Calculated properties

hybrid DFT (HSE06) gives Ir at the Ga position (IrGa) in gallium nitride (charge +1, spin 1/2, about Cs symmetry, nucleus: Ga with 4 N at 1.93 to 1.99 Å, 3.19 Å from the atom with the most spin, mean of 2 alike) an e²qQ/h for ⁶⁹Ga of 13.8 MHz, an asymmetry parameter η of 0.38, a site spin magnetisation (Voronoi-cell integration) of 0.000 electrons, a spin-up minus spin-down s occupation in the atom's PAW sphere of -0.001 electrons, a site-projected net spin of p character (PAW sphere) of -0.002 electrons and an atomic d spin population ρd (PAW sphere) of 0.001 electrons. rev-vdW-DF2 + harmonic transition-state theory gives outward migration of atomic hydrogen at the scandium-terminated (010) surface of ScSi (axes c < a < b, the most weakly bound atom of an adsorbed layer of 10.3 H atoms/nm² (6 per cell), with the others left on the surface, from its most stable site up to 2.15 Å deep to that on the surface, no tunneling) (remark: not checked against measurements) a common logarithm of the first-order rate constant (s⁻¹) at 200 °C of 8.4, a common logarithm of the first-order rate constant (s⁻¹) at 300 °C of 9.2 and a common logarithm of the first-order rate constant (s⁻¹) at 400 °C of 9.8. r2SCAN+rVV10 predicts that Hf₀.₂₅Zr₀.₇₅O₂ in the tetragonal P42/nmc structure with Mg replacing 3.12% of the cations, charge-balanced by vacancies on 1.56% of the O sites (unstressed, disorder represented by a single Zr₂₄Hf₇MgO₆₃ quasirandom cell) has a crystallographic density of 6.966 g/cm³ and an effective polar vibrational mode frequency of 196 cm-1. RPBE on r2SCAN geometries predicts that Y at the Al position (YAl) in purple plague (space group Fm3̄m, No. 225) (remark: not checked against measurements; may not be converged with the cell's size) has a dissolution energy of Y with elemental bulk Y and Al as reference states of 0.42 eV. PW6B95-D3(BJ)//ωB97X-D3(BJ) gives the complex of Ta(N(CH₃)₂)4(NH₂NH) with HN(CH₃)₂ formed in the gas-phase protolysis of Ta(N(CH₃)₂)5 by N₂H₄ (spin singlet) (remark: not checked against measurements) a H(298 K) − ΣH(free reactants, 298 K) of -53.9 kJ/mol. DFT (r2SCAN) predicts that wurtzite Al0.75Sc0.25N with Mg on 2.08% of the cation sites and Si on 2.08% of the cation sites (stress-free, one quasi-random Al34Sc12SiMgN48 cell, uniform polarization reversal through the layered hexagonal structure) (remark: not checked against measurements) has a switching barrier Eb of 131.0 meV per formula unit, an end-point energy difference of the switching path (final minus initial) at fixed dopant arrangement of 8.0 meV per formula unit and a spontaneous polarization Ps (half the switched charge along c) of 117.9 μC/cm². RPBE//r2SCAN+rVV10 gives the etch step (*Si)2(*SiF)SiF + HF(g) → (*Si)2SiF2 + *SiHF (HF breaking the Si-Si dimer bond; biaxially strained by +2%) on Si(100)(2×1) with two F atoms per dimer (one on each Si) (in-plane cell area of 1.23 nm²) (remark: not checked against measurements) an adsorption energy E_ads before reaction (negative = exothermic) of -0.04 eV. transition-state theory on HSE06-D3(BJ)//r2SCAN+rVV10 predicts that the reaction S-H* + TiCl4 → S-TiCl3* + HCl (first ligand exchange) on Ge(100)-(2×1) with SH-Ge-Ge-H dimers, all oriented the same way along the row (surface supercell of 1.28 nm²) (remark: r2SCAN+rVV10 missed its lab check on barriers) has a log10 of the gas-surface reaction rate in s⁻¹ per free site at a reactant gas pressure of 1 Torr and 100 °C of -1.3, a log10 of the gas-surface reaction rate in s⁻¹ per free site at a reactant gas pressure of 1 Torr and 200 °C of -0.9, a log10 of the gas-surface reaction rate in s⁻¹ per free site at a reactant gas pressure of 1 Torr and 300 °C of -0.6, a log10 of the gas-surface reaction rate in s⁻¹ per free site at a reactant gas pressure of 1 Torr and 400 °C of -0.4, a log10 k (s⁻¹) for barrier crossing from the adsorbed state, 100 °C of 2.9 and a log10 k (s⁻¹) for barrier crossing from the adsorbed state, 200 °C of 5.0. DFT (r2SCAN) predicts that an O atom (bonded to 2 Ga and 1 Zn; to 3 Ga without the defect; 2.49 Å from the defect) at interstitial H (charge -1; as a hydroxyl; nearest metals Zn at 2.3 Å, Ga at 2.4 Å, Zn at 2.9 Å, Ga at 2.9 Å and Ga at 3.1 Å) in amorphous Ga-Zn-O with Ga:Zn = 2:1 (remark: not checked against measurements; a learned potential made the glass; metals trap two of the electrons; includes a lasting rearrangement of the glass; without the cell's charged background, about 0.2 eV higher per unit of positive charge; with the core hole its sign may differ) has an initial-state O 1s binding energy relative to the average for oxygen in the defect-free film of -0.82 eV and an O 1s BE shift (initial state only, same atom, defective minus pristine) of -0.99 eV. r2SCAN molecular dynamics predicts that a PKA on the Hf sublattice of hafnia (monoclinic (baddeleyite), β = 99° with a < b < c, 7-coordinated by O, N = 192, T = 0 K, recoil direction d = [-1 0.71 -0.52], 22° from the direction to a bonded neighbour, 0.8 Å miss distance from the O atom 4.9 Å ahead, one trajectory, recoil energy 32.6 eV) has a recoil atom displacement after 8.68 fs of 0.51 Å, a recoil atom displacement after 12.51 fs of 0.72 Å, a recoil atom displacement after 18.47 fs of 1.01 Å, a recoil atom displacement after 28.38 fs of 1.41 Å, a recoil atom displacement after 41.76 fs of 1.84 Å and a recoil atom displacement after 62.6 fs of 2.28 Å. r2SCAN+rVV10 gives the band of the O-H stretch of OH bonded to Hf (mixed with the O-H stretch of OH bonded to Hf and In; one mode per cell) at the reacting site after the step Hf-O-H* + InMe3 → Hf-O-InMe2* + CH4 (earlier: HfCl4 binds at O-H and loses Cl as HCl, then H2O replaces the grafted group's Cl with OH, releasing HCl (three times)) on α-cristobalite SiO₂(101) surface with 4.9 single silanol groups per nm² (simulation cell of 1.6 nm²) (remark: not checked against measurements; the product may have lower forms) an IR band intensity per simulation cell (electric field along the surface normal) of 27 km/mol. DFT (r2SCAN) predicts that an O atom (bonded to 1 In and 2 Ga at 1.83 to 2.11 Å) in amorphous oxide with a metal composition of In:Ga:Zn = 3:2:1 (melt-quench model no. 8, without defects) (remark: such values missed their lab check; a learned potential made the glass) has an oxygen-17 quadrupolar coupling C_Q of 5.43 MHz and an electric field gradient asymmetry parameter of 0.36. In experiments on Co (Fm-3m), the mean surface energy is 2.282 J/m² (high temperature, near melting point). DFT-PBEsol predicts that the (202̄1) surface of cobalt (space group P6₃/mmc, No. 194) (miscut from (101̄1), no reconstruction, short first interlayer spacing on the terrace, second-lowest-energy step-edge termination (PBEsol), minimum coordination number 6 at Co) (remark: not checked against measurements) has a γ_surf of 3.17 J m-2. HSE06+rVV10 on r2SCAN+rVV10 geometries predicts that single Pb atom on suspended single-layer InSe with one V_Se in the top face (remark: the same calculation in r2SCAN+rVV10 missed its lab check) has an E_bind at the most favourable binding site, free-atom reference, positive when bound of 2.59 eV, a saddle-point energy for permeation relative to the free atom of -0.99 eV, a lowest-energy-site energy with respect to an adatom on the pristine monolayer of -1.34 eV and a relative energy of the pass-through transition state (zero: adatom on pristine sheet) of 0.26 eV. RPBE predicts that substitutional Ni at the Ir site of the Σ5 (310)[001] symmetric tilt grain boundary in CsCl-type IrAl (one impurity atom per 0.85 nm²) (remark: not checked against measurements) has a Rice-Wang embrittlement energy per solute atom, signed negative for embrittlers and positive for cohesion enhancers, solute not redistributed after cleavage of -0.02 eV. r2SCAN-D4//ωB97X-D3(BJ) predicts that gaseous VH(NHMe)3⁻ (triplet, anion of: hydridotris(methylamido)vanadium) (remark: the singlet is spin-contaminated, so the true gap is probably about twice this) has a singlet–triplet electronic energy gap (ES − ET) of 0.58 eV. DFT (r2SCAN) predicts that an In atom (bonded to 6 O at 2.06 to 2.61 Å) in amorphous oxide with a metal composition of In:Ga:Zn = 10:1:1 (melt-quench model no. 5, without defects) (remark: such values missed their lab check, which had only other elements; a learned potential made the glass) has an indium-115 quadrupolar coupling C_Q of 252 MHz and an electric field gradient asymmetry parameter of 0.15. hybrid DFT (HSE06) gives Pd at the Zn position (PdZn) in zinc oxide (charge 0, spin 1, about Cs symmetry, nucleus: Zn with 4 O at 1.96 to 1.98 Å, 3.16 Å from the atom with the most spin, mean of 2 alike) (remark: the isotropic part lacks core polarization) an a_iso(⁶⁷Zn) of -1.76 MHz and a ⁶⁷Zn anisotropic hyperfine constant b (A∥ = a + 2b) of -0.33 MHz. r2SCAN+rVV10//rev-vdW-DF2 predicts that the reaction Ru(dmbd)(CO)3* → Ru(dmbd)(CO)2* + CO* on Ru(10-15) precovered with 5.9 CO per nm² (1.69 nm² cell, dmbd: 2,3-dimethylbutadiene) (remark: the same calculation in rev-vdW-DF2 missed its lab check on clean surfaces' barriers; any barrier to entering the layer is left out; no saddle, and the path may rise further) has a barrier along the proposed path, relative to the gas-phase reactant of -4.81 eV. HSE06 on r2SCAN geometries gives a Zn atom (bonded to 4 O; 3.85 Å from the defect) at an O vacancy (charge 0; the missing O was bonded to 2 In and 1 Ga; nearest metals In at 1.5 Å, In at 2.0 Å, Ga at 2.1 Å, Ga at 3.2 Å and Zn at 3.4 Å) in amorphous oxide with a metal composition of In:Ga:Zn = 2:1:2 (remark: such values missed their lab check; a learned potential made the glass) a C_Q(⁶⁷Zn) of 28.1 MHz. r2SCAN+rVV10 gives an unsupported (011) nanosheet comprising 8 cationic layers of m-Hf₀.₅Zr₀.₅O₂ (P21/c) (hafnium and zirconium in alternating planes, 1 × (replacement of 3 O with 2 N) on each side per 38 Å² surface cell) (remark: not checked against measurements) a surface stress σs parallel to the 5.11 Å side of the cell (+ tensile, − compressive) of -1.96 N/m, a τ⊥ (surface stress normal to the 5.11 Å cell edge, tension positive) of 2.94 N/m and an absolute shear surface stress along the 5.11 Å lattice vector of 1.44 N/m. LAK on r2SCAN geometries gives an O atom (bonded to 4 In; to 3 In without the defect; 2.80 Å from the defect) at an O vacancy holding one H (charge +1; as H on metal; the missing O was bonded to 3 In and 1 Ga; nearest metals In at 2.5 Å, In at 2.5 Å, In at 2.7 Å, Ga at 2.7 Å and In at 3.0 Å) in amorphous In-Ga-O with In:Ga = 1:1 (remark: such values missed their lab check; a learned potential made the glass; includes a lasting rearrangement of the glass; the sign means little, as η is near 1) an oxygen-17 quadrupolar coupling C_Q of -2.59 MHz. optB88-vdW//rev-vdW-DF2 predicts that the reaction HI* → H* + I* on Si-terminated tetragonal WSi2(112) precovered with 14.5 F per nm² (1.24 nm² cell) (remark: the same calculation in rev-vdW-DF2 missed its lab check on clean surfaces' barriers; the layer has a lower arrangement that the search missed; the surface itself rearranges; counts from the reactant's rearranged layer; the top may be too high, as its layer is in a higher form than the reactant's; may include a further rebuilding of the surface) has a transition-state energy referenced to the vapour-phase reactant of 0.33 eV and a transition-state energy relative to that on the clean surface, both referenced to the gas phase of 0.66 eV. binary-encounter-Bethe (BEB) theory on G0W0 levels//ωB97X-D3(BJ) gives gaseous ZnCl2(OH2) (name: aquadichlorozinc) (remark: not checked against measurements) an electron energy at the peak of the ionisation cross section of 78 eV.